Simulation summary

PBEsol on HSE06 geometries predicts that In on Ga's site next to Mn on Ga's site in wurtzite GaN (P63mc) (charge +1, spin 3/2, about C1 symmetry, nucleus: Ga with 4 N at 1.93 to 2.00 Å, 3.15 Å from the atom with the most spin) has a nuclear quadrupole coupling constant (NQCC) of gallium-69 of 15.5 MHz and a ∫(ρ↑ − ρ↓) dV over the atom's Voronoi cell of 0.009 electrons.